DFT results

fluorine interstitial close to the amorphous HfO2/amorphous InGaZn4O7 interface, 3.3 Å into the amorphous InGaZn4O7 from interface 1, bonded to 1 In + 1 Zn at charge -1 by r²SCAN (remark: one site in one model; shallow levels aren't counted; includes a wider rearrangement of the stack) => stable charge across the gap of amorphous InGaZn4O7 -1 e
regular O atom (as a self-trapping site) near the interface of amorphous Al2O3 on amorphous InGaZn4O7, mixed In/Zn coordination (1 In, 2 Zn), 5.6 Å inside a-InGaZn4O7 from interface 1 by r²SCAN (remark: one site in one model; shallow levels aren't counted) => stable charge across the gap of amorphous InGaZn4O7 0.00 e